La2MnAlSe6 in #123
functional: GGA-PBEsol
remark: doubtful
density of states within about 0.2 eV of the Fermi level: 0.170 states/eV per atom
spin polarisation near the Fermi level: 4.26 %
largest spin moment on one atom: 3.318 μB

Ga2AlSbAs2 in P3m1
functional: PET-OMAD-S (machine-learned potential)
energy of formation: -0.2 eV per atom

delta-MoN in #186, +1% isotropic strain within the (0001) plane
functional: GGA-PBE
density of states within about 0.4 eV of the Fermi level: 0.404 states/eV per atom
energy relative to the unstrained cell: 3.565 meV/atom
mean in-plane stress, positive in tension: 5.427 GPa

Ge5Si9 in #8, [001]–[010] shear strain: +3.6%
functional: PW91
remark: doubtful: the k-points may have missed a band edge, or a crossing of bands
mean electron mass: 0.33 electron masses

LaCo2C2 in #139
functional: GGA-PBE
volume: 12 Å³ per atom

Ge6SeTe5 in Cm
functional: PET-OMat-S (machine-learned potential)
volume: 28 Å³ per atom

ordered Hf0.6Zr0.4S2 in #12, ε = +2% along [010], all other strain components zero
functional: PBE+D3(BJ)
hole mass (harmonic mean over directions): 0.677 m_e
energy relative to the unstrained cell: 3.573 meV/atom
uniaxial stress, positive in tension: 2.717 GPa

FePt in #221
functional: GGA-PBE
remark: not the ground state
density: 14.59 g/cm³
mean distance to the nearest neighbour: 2.647 Å
lattice constant a: 3.057 Å
mean distance from the Pt site to its 8 nearest neighbours: 2.647 Å
observed: FePt (tetraferroplatinum, tetragonal, P4/mmm): density 15.16 g/cm³

Sr2HfRuO6 in #127, +1% isotropic strain within the (001) plane
functional: PET-MAD-S 1.6 (machine-learned potential)
volume: 13 Å³ per atom

Ni4CuAl5 in #187
functional: MACE-MPA-0 (machine-learned potential)
remark: without LO-TO splitting
top optical phonon: 344 cm⁻¹

ordered Cd0.5Zn0.5O in #8, [010]–[100] shear strain: +1.12%
functional: r²SCAN
energy relative to the unstrained cell: 0.115 meV/atom
shear stress: 0.246 GPa

IrHf2VO8 in #35, constrained to the IrHf2NbO8 lattice
functional: r²SCAN
mean distance to the nearest neighbour: 1.959 Å
mean distance from the V site to its 6 nearest neighbours: 1.945 Å

TaSiC2 in #186, +3% uniaxial strain parallel to [1-100]
functional: GGA-PBEsol
density of states within about 0.2 eV of the Fermi level: 0.358 states/eV per atom

ordered Ge0.25Si0.75O2 in #12, +3% isotropic strain within the (100) plane
functional: r2SCAN+D3(BJ)
hole mass (harmonic mean over directions): 1.380 m_e

rutile GeO2, [110]–[001] shear strain: +4.5%
functional: GGA-PBE
mean electron mass: 0.21 electron masses

MoWS4 in P-6m2, +1.6% biaxial strain in the (0001) plane
functional: GFN1-xTB (tight binding)
remark: doubtful: it relaxed to a cell whose proportions differ from the given one's by over 8%
volume: 18 Å³ per atom